{"compound": "Li3PS2Se2", "space_group": "Fmm2", "system": "(110) surface, 14.4 Å film", "method": "DFT-PBEsol", "IP [eV]": 5.97}
{"compound": "In₂AlN₃(100) surface", "space_group": "Cmc2₁", "system": "film thickness 5.1 Å", "method": "PW91", "IP [eV]": 4.68}
{"compound": "stishovite (SiO2)", "space_group": "P42/mnm", "system": "(100) surface, 6.4 Å film", "method": "RPBE", "IP [eV]": 8.65, "measured": "SiO2 (amorphous): ionisation energy = 9.4 eV"}
{"compound": "GaAl₃N₄(112̄0) surface", "space_group": "P3m1", "system": "film thickness 4.7 Å", "method": "PBE+D3", "IP [eV]": 5.45}